First-principles data

Hf2TiVO8 (Cm), -1% biaxial strain in the (100) plane; r²SCAN; volume: 13 Å³/atom